Simulation summary

NiCoHfSi3 (space group #160), at 4 GPa | LDA | density of states within about 0.2 eV of the Fermi level 0.349 states/eV per atom
Pt2As (space group #139) | PBEsol | density of states within about 0.2 eV of the Fermi level 0.293 states/eV per atom | mean Fermi velocity 8.284 10⁵ m/s | Drude plasma energy (mean over directions) 5.902 eV | Drude plasma energy (in the basal plane) 4.059 eV | Drude plasma energy (along c) 8.459 eV | resistivity times mean free path, ρλ (mean over directions) 14.06 10⁻¹⁶ Ω m²
ZnCuBa2 (space group #160) | optPBE-vdW | density of states within about 0.2 eV of the Fermi level 0.869 states/eV per atom | mean Fermi velocity 3.771 10⁵ m/s
Pd3Zn (space group Pm-3m), +1.5% biaxial strain in the (001) plane, other dimensions held | LDA (VWN) | density of states within about 0.2 eV of the Fermi level 1.090 states/eV per atom | mean Fermi velocity 3.422 10⁵ m/s
Mn (space group #166) | LDA | density of states within about 0.2 eV of the Fermi level 1.344 states/eV per atom | mean Fermi velocity 3.062 10⁵ m/s
CsCl-type PdMn, under biaxial strain of +2% in the (110) plane | r2SCAN (remark: not the ground state) | density of states within about 0.2 eV of the Fermi level 0.496 states/eV per atom | spin polarisation near the Fermi level -42.94 % | largest spin moment on one atom 4.258 μB | mean in-plane stress, positive in tension 3.264 GPa; vs measured: unstrained PdMn (P4/mmm): ordered moment = 4.4 μB (for Mn, neutron diffraction)
Ti2HfSi6 (space group #21) | MS2 | density of states within about 0.2 eV of the Fermi level 0.388 states/eV per atom
ZnMg2Te3 (space group #164) | PBEsol | density of states within about 0.2 eV of the Fermi level 0.252 states/eV per atom
Mg4Sr (space group #87) | WC | density of states within about 0.2 eV of the Fermi level 0.496 states/eV per atom
Ti2ZrO (space group #65) | OFR2 | density of states within about 0.2 eV of the Fermi level 0.609 states/eV per atom | mean Fermi velocity 2.958 10⁵ m/s
Fe2MnSi3 (space group #65) | PBEsol | density of states within about 0.2 eV of the Fermi level 0.593 states/eV per atom | spin polarisation near the Fermi level -47.84 % | shear modulus (Hill average) 108.7 GPa | Young's modulus (Hill average) 273.7 GPa | largest spin moment on one atom 1.512 μB | Poisson's ratio (Hill average) 0.259
Rh2ZnSi (space group P4/mmm), on the lattice of Rh2ZnAl | r2SCAN | density of states within about 0.2 eV of the Fermi level 0.328 states/eV per atom | mean Fermi velocity 4.966 10⁵ m/s | Drude plasma energy (mean over directions) 4.810 eV | Drude plasma energy (in the basal plane) 5.095 eV | Drude plasma energy (along c) 4.182 eV | resistivity times mean free path, ρλ (mean over directions) 15.32 10⁻¹⁶ Ω m²
YGaH6 (space group R-3m), +2% biaxial strain in the (0001) plane, other dimensions held | HSE06 | density of states within about 0.2 eV of the Fermi level 0.042 states/eV per atom | energy relative to the unstrained cell 3.818 meV/atom | mean in-plane stress, positive in tension 3.463 GPa
ordered CuGa0.5In1.5 (space group #115) | PBEsol | density of states within about 0.2 eV of the Fermi level 0.334 states/eV per atom | Drude plasma energy (mean over directions) 8.070 eV | Drude plasma energy (in the basal plane) 8.128 eV | Drude plasma energy (along c) 7.953 eV | resistivity times mean free path, ρλ (mean over directions) 9.427 10⁻¹⁶ Ω m² | resistivity times mean free path, ρλ (in the basal plane) 9.335 10⁻¹⁶ Ω m²
WNbB (space group #63) | PBEsol | density of states within about 0.2 eV of the Fermi level 0.321 states/eV per atom | shear modulus (Hill average) 181.8 GPa | Young's modulus (Hill average) 452.8 GPa | resistivity times mean free path, ρλ (mean over directions) 15.46 10⁻¹⁶ Ω m² | Poisson's ratio (Hill average) 0.246 | longitudinal speed of sound in a polycrystal 6.561 km/s
Ga2La3 (space group #139), with the lattice vectors of La3Cd2 | r2SCAN | density of states within about 0.2 eV of the Fermi level 1.183 states/eV per atom
NiTiSi4 (space group #166), -0.75% [11-20] uniaxial strain | PBEsol | density of states within about 0.2 eV of the Fermi level 0.352 states/eV per atom | energy relative to the unstrained cell 0.400 meV/atom | uniaxial stress, positive in tension -1.179 GPa
CdSb2 (space group P-3m1) | HSE06 | density of states within about 0.2 eV of the Fermi level 0.379 states/eV per atom | mean Fermi velocity 8.690 10⁵ m/s | shear modulus (Hill average) 19.54 GPa | Young's modulus (Hill average) 50.49 GPa | elastic constant C11 71.52 GPa | elastic constant C12 20.60 GPa
Lu2TeS (space group R3m) | r2SCAN | density of states within about 0.2 eV of the Fermi level 0.149 states/eV per atom | mean Fermi velocity 3.725 10⁵ m/s
WZr4 (space group #87) | PBEsol | density of states within about 0.2 eV of the Fermi level 1.227 states/eV per atom | shear modulus (Hill average) 41.65 GPa | Young's modulus (Hill average) 110.5 GPa | elastic constant C11 154.8 GPa | elastic constant C12 79.73 GPa | elastic constant C13 73.74 GPa
Ga2CdNb (space group #123), with the lattice vectors of HfCdGa2 | r2SCAN | density of states within about 0.2 eV of the Fermi level 0.571 states/eV per atom | mean Fermi velocity 4.769 10⁵ m/s
TiYN2 (space group #166) | r2SCAN-L | density of states within about 0.2 eV of the Fermi level 0.345 states/eV per atom | mean Fermi velocity 5.453 10⁵ m/s
Al2SnFe3 (space group #123) | vdW-DF-cx (remark: doubtful: the cell isn't fully relaxed) | density of states within about 0.2 eV of the Fermi level 0.952 states/eV per atom | spin polarisation near the Fermi level -56.58 % | largest spin moment on one atom 0.719 μB
Al3Ge (space group #225) | PBEsol (remark: doubtful: the k-mesh, or the interpolation on it, may be too coarse) | density of states within about 0.2 eV of the Fermi level 0.379 states/eV per atom | mean Fermi velocity 12.51 10⁵ m/s